First-principles data

Formula, Symmetry, Theory, Remark, Theoretical bandgap energy [eV]
ordered CsIn0.5Al0.5F3, Fm-3m, HSE06, -, 5.50
Al5CuV2, P4/mmm, r2SCAN, -, 0.00
N5Sc4Ti3, P6_3/mmc, r2SCAN, -, 0.00
Li2PtAl2, P-3m1, r2SCAN, -, 0.00
Al2ReSi, P4_2/mnm, HSE06, -, 0.90
PaO(BO3), Pmma, r2SCAN+rVV10, -, 3.31
CaS2Sn, P2_1/m, HSE06+D3, -, 0.74
Cr2O8Ti, C2/m, HSE06, -, 2.80
CrGe6In14S28, P1, r2SCANh, -, 1.39
NiPtO3, R-3, r2SCAN+U, -, 2.30
CsNdTe2, R-3m, vdW-DF-cx, 4f levels left out, 1.13
Zr2AlN, P63/mmc, HSE06, -, 0.00
Ag2CuPSe4, I-4, HSE06, -, 1.29
Cl4HgLi2, Imma, r2SCAN+rVV10, -, 2.61
Tl3BaCdTa3O14, R-3m, PBEsol, -, 1.02
cubic O8Ti3Zn2, -, HSE06, -, 4.42
As2Ca3Ga2S2, R-3m, HSE06, -, 0.95
Ba2FeS4, P-1, HSE06, -, 2.35
C14Cs3, P-1, HSE06, -, 0.00
ordered Sn0.25Ge0.5Si0.25, P-4m2, r2SCAN, -, 0.29
ZnGaPS, Pmn21, r2SCAN, -, 2.14
Th3AsN3, P42/mnm, r2SCANh, -, 1.77
BiMgSbO6, P321, HSE06, -, 1.86
SrAu2S2, I41/amd, r2SCAN+rVV10, -, 1.80